Calculated properties

r²SCAN+rVV10 run on TlIn5S8 in C2/m finished: net moment = 0.00 μB per atom